Calculated properties

Within r2SCAN, an O atom (bonded to 3 In; 3.86 Å from the defect) at an O vacancy holding one H (charge -1; as H on metal; the missing O was bonded to 4 In; nearest metals In at 2.0 Å, In at 2.2 Å, In at 2.4 Å, In at 2.6 Å and Ga at 3.4 Å) in amorphous InGaO_x (In/Ga = 2/1) (remark: such values missed their lab check; a learned potential made the glass; it may ionize in a larger cell; metals trap two of the electrons, and in HSE06 such forms are almost never as stable as charge +1; includes a lasting rearrangement of the glass) is found to have an oxygen-17 quadrupolar coupling C_Q of 4.09 MHz and an electric field gradient asymmetry parameter of 0.53.
An O atom (bonded to 4 Ga; to 3 Ga without the defect; 3.50 Å from the defect) at an O vacancy holding one H (charge -1; as H on metal; the missing O was bonded to 3 Ga; nearest metals Ga at 1.6 Å, Ga at 1.7 Å, Ga at 2.2 Å, Zn at 3.3 Å and Ga at 3.5 Å) in amorphous GaZnO_x (Ga/Zn = 2/1) was studied in HSE06 on r²SCAN geometries (remark: such values missed their lab check; a learned potential made the glass; metals trap two of the electrons), where its oxygen-17 quadrupolar coupling C_Q equals 3.19 MHz.
An O atom (bonded to 1 In, 1 Ga and 2 Zn; 3.22 Å from the defect) at interstitial H (charge -1; as a hydroxyl; nearest metals Ga at 2.5 Å, In at 2.6 Å, Zn at 2.6 Å, Zn at 3.0 Å and In at 3.1 Å) in amorphous indium gallium zinc oxide with an atomic ratio of In:Ga:Zn = 3:2:1 was studied in LAK on r²SCAN geometries (remark: such values missed their lab check; a learned potential made the glass; it may ionize in a larger cell; metals trap two of the electrons, and in HSE06 such forms are almost never as stable as charge +1; includes a lasting rearrangement of the glass), where its oxygen-17 quadrupolar coupling C_Q equals -2.01 MHz.
Within LAK on r²SCAN geometries, an O atom (bonded to 3 Ga; 3.82 Å from the defect) at interstitial H (charge +1; as a hydroxyl; nearest metals Ga at 2.4 Å, Ga at 2.4 Å, Ga at 3.0 Å, Ga at 3.1 Å and In at 3.4 Å) in amorphous InGaO_x (In/Ga = 1/2) (remark: such values missed their lab check; a learned potential made the glass) is found to have an oxygen-17 quadrupolar coupling C_Q of 5.71 MHz.